## O-deficient Ge-doped monoclinic Hf₀.₅Zr₀.₅O₂ (P21/c), 3.12% of cations replaced by Ge and 1.56% of O sites vacant without charge compensation, stress-free, Zr₁₆Hf₁₅GeO₆₃ SQS supercell, one configuration
DFT-LDA results
remark: not checked against measurements
min(a_pc, b_pc, c_pc): 5.064 angstrom
intermediate pseudo-cubic cell parameter: 5.168 angstrom
longest pseudocubic lattice parameter: 5.233 angstrom

## rutile SnO₂, point defect Sc_Sn
DD-RSH-CAM results
remark: less sure for a partly filled d or f shell; a lower state may be missing; the host's gap may be too wide; this method missed its lab check
(0/−) charge transition level above the VBM: 1.81 eV
(0/−) charge transition level below the CBM: 2.33 eV

## hexagonal YCuAl in P6̄2m, after r2SCAN structural relaxation
HSE06 + Boltzmann transport with a constant mean free path results
remark: the same calculation in r2SCAN missed its lab check
n_H(295 K) from the magnitude of the mean Hall coefficient: 5.26 ×10²² cm⁻³
ratio of Hall mobility to mean free path (in nm) at 295 K: 0.803 cm² V⁻¹ s⁻¹

## an isolated pair of neutral F and Ga atoms, lowest electronic state found, classical scattering by the repulsive part of the potential, by centre-of-mass energy
scalar-relativistic Hartree-Fock results
remark: not checked against measurements
momentum-transfer cross section at 100 eV: 2.54 Å²
momentum-transfer cross section at 300 eV: 1.47 Å²
momentum-transfer cross section at 1000 eV: 0.689 Å²
momentum-transfer cross section at 3000 eV: 0.314 Å²

## OH-terminated amorphous Al₂O₃ (7.2 OH nm⁻²), Cl atom (in HCl, which has no bond to the surface; bonded to H) of reacted PCl3 (split into Cl2P (on O) and HCl (with H from the slab, with no bond to the surface)), areal coverage of 0.90 per square nanometer
r²SCAN on r²SCAN+rVV10 geometries results
remark: one small patch, and a learned potential made the glass; the surface is metastable, as it has a lower form; other products may be lower
ground-state partial charge on Cl from Bader analysis: -0.39 e
atoms-in-molecules (AIM) charge on Cl with the core vacancy present and its charge counted: 0.22 e
change in adsorbate Bader electron population from the ground state to the core-hole state (overestimates electron transfer): 0.09

## the gas-phase dissociative electron attachment e⁻ + HC3N → NCCC + H⁻, parent molecule: cyanoacetylene
PBE0-D3(BJ)//ωB97X-D3(BJ) results
remark: not checked against measurements
0 K thermochemical threshold energy: 5.14 eV

## monoclinic HfO2 in P21/c, La on Hf's site, net spin 3 μB at charge +2 and 2 μB at charge +1
DD-r²SCAN results
remark: the same atoms are lower as another defect
ΔQ (+2/+1): 3.50 amu^½ Å
maximum ionic displacement between the +2 and +1 charge states: 0.15 angstrom

## gaseous Si3H8
PBE0-D3(BJ) results
μ: 0.09 D
highest occupied molecular orbital eigenvalue, ε_HOMO: -8.02 eV
calculated E_LUMO − E_HOMO: 7.62 eV
ZPE correction to the electronic energy: 173.0 kJ/mol
standard molar entropy at 298 K: 343 J/(mol K)
wavenumber of the strongest IR-active mode in the harmonic approximation: 2220 cm-1

## elementary step CH₃C(CH₂)CHC(CH₃)CH₂O* + * → CH₃C(CH)CHC(CH₃)CH₂O* + H* on Ru(101̄1)
r²SCAN+rVV10//rev-vdW-DF2 results
remark: the same calculation in rev-vdW-DF2 missed its lab check
intrinsic activation energy of the surface step, from the adsorbed reactant: 0.45 eV

## Co5 cluster on Co(0001), unreacted with the surface
r²SCAN+rVV10 results
remark: this method missed its lab check
energy of the heaped or upright form less the flat-lying form: 0.84 eV

## cubic Al₃Sc in Pm3̄m, oxygen atoms inserted at random interstitial positions, N_defects/N_sites = 2.9/100
LDA on PBEsol geometries results
DOS at E_F: 0.34 states/(eV atom)

## Mo(CH₃)Cl₃···Al(CH₃)₂Cl product complex formed by gas-phase ligand exchange between MoCl₄ and Al(CH₃)₃, spin triplet
r²SCAN-D4//ωB97X-D3(BJ) results
remark: not checked against measurements
H_rel (298 K, separated reactants as zero): -139.6 kJ/mol

## cubic Mo₃Al in Pm3̄n, molybdenum-on-aluminum-site plus aluminum monovacancy pair
GGA-PBEsol results
remark: not checked against measurements
pairing energy for Al vacancy and Mo on Al's site (positive if bound): 0.02 eV

## dissociation of adsorbed Al(C₂H₅)₃ into adsorbed Al(C₂H₅)₂ and C₂H₅ on Cl-precovered, Al-terminated θ-CuAl₂(001) (8.2 Cl/nm²), supercell area of 1.46 nm²
harmonic transition-state theory on RPBE//rev-vdW-DF2 results
remark: the surface itself rearranges; may be too fast, as any rise to the separated fragments isn't counted; the reactant is unbound in this method, so this means little
log10(k_f/s⁻¹) at 200 °C: 0.6
log10(k_f/s⁻¹) at 300 °C: 2.5
log10(k_f/s⁻¹) at 400 °C: 3.8

## V_O in amorphous In-Zn-O (In:Zn = 1:2 at. ratio), 156-atom supercell, sample 1, E_F at the CBM, referenced to ½O₂
r²SCAN results
remark: a learned potential made the glass; not checked against measurements
ΔE_f(min) + ΔE_m(long-range) for charge state +2: 2.81 eV

## gaseous Ir(cod)Cp, cod: 1,5-cyclooctadiene
PBE0-D3(BJ) results
permanent dipole moment: 0.90 D
orbital energy of the HOMO, ε_HOMO: -5.67 eV
calculated frontier orbital energy gap: 5.48 eV
zero-point correction: 703.4 kJ/mol
standard molar entropy at 298 K: 456 J/(mol K)

## β-Si₃N₄, point defect Mn_Si, charge +1, spin 1, about Cs symmetry, nucleus: Mn with 4 N at 1.74 to 1.78 Å, part of the defect and with the most spin
r²SCAN on HSE06 geometries results
remark: transition-metal guests' couplings missed their lab check; the orbital term is left out, and may be large
isotropic part of the manganese-55 hyperfine interaction: -65.6 MHz
A_aniso(⁵⁵Mn) (A∥ = A_iso + 2A_aniso): -28.4 MHz

## wurtzite AlN doped with Zn on 18.8% of cation sites and charge-compensated by vacancies on 6.25% of the N sites, 0 GPa, Al₃₉Zn₉N₄₅ quasirandom supercell, single configuration, one polar domain
r²SCAN+rVV10 results
clamped-ion term e33^(0): -0.38 C/m²
internal-strain contribution to the piezoelectric constant e33: 1.79 C/m²
clamped-ion elastic constant C33: 412 GPa

## SiOCH, modeled as methylated amorphous SiO₂ with 2.8 Si-CH₃ and 1.4 OH per nm², reaction O-H* + Ta(NMe2)5 → O-Ta(NMe2)4* + HNMe2 (Ta(NMe2)5 = pentakis(dimethylamido)tantalum) at a full inhibitor layer of (dimethylamino)trimethylsilane (bound by SiMe3(NMe2) + H* → SiC3H9* + C2H7N; 0.7 per nm²), cell footprint 1.45 nm², gas pressure set to 10 Pa
transition-state theory on rev-vdW-DF2//r²SCAN+rVV10 results
remark: not checked against measurements; one patch of a glass that a learned potential made; the slab may have a lower form; with estimated vibrations
log10(net TOF / s⁻¹) at 150 °C, without competing reactions: -5.0
log10(net TOF / s⁻¹) at 250 °C, without competing reactions: -4.4
log10(net TOF / s⁻¹) at 350 °C, without competing reactions: -4.0

## gas-phase dissociative electron attachment e⁻ + GaBr3(NHMe2) → GaBr2(NHMe2) + Br⁻
ωB97M-V//ωB97X-D3(BJ) results
remark: not checked against measurements
0 K thermochemical threshold energy: 0.58 eV

## polar o-phase ZrO₂ with Si replacing 6.25% of the cations plane by plane, in adjacent cation planes normal to its b axis, Zr₃₀Si₂O₆₄ supercell, zero stress
r²SCAN results
remark: not checked against measurements
VRH bulk modulus: 183 GPa
G_VRH: 82 GPa

## amorphous As₂Se₃ with one added Au atom, charge state q = +1, arithmetic mean over cells
DD-PBE0 on r²SCAN geometries results
remark: the same calculation in r2SCAN missed its lab check; a learned potential made the glass; the guest binds to a flaw of the glass in some cells
energy barrier to migrate 10 Å from the most stable site: 0.85 eV

## wurtzite ZnO with Be on 33.3% of the cation sites, stress-free, one quasi-random Zn32Be16O48 cell, lowest unconstrained path found for polarization reversal in 48 formula units
HSE06 on r²SCAN+rVV10 geometries results
calculated electronic band gap (at the transition state): 3.60 eV

## diamond cubic Si in Fd3̄m, point defect Rh_Si
r²SCAN with HSE06 band edges results
remark: unreliable, as a larger cell changes the relaxation energy greatly
mean phonon energy E_ph for capture of a hole by the 0 charge state: 35 meV